First-principles data

formula	case	theory	remark	energy of the segregated solute minus that of the solute on a substitutional site in bulk Mo [eV]
tin at the Σ5 (210)[001] symmetric tilt grain boundary in bcc molybdenum	substituting for Mo on the boundary plane, one solute atom per 0.89 nm²	DFT (r2SCAN)	this method missed its lab check	-0.37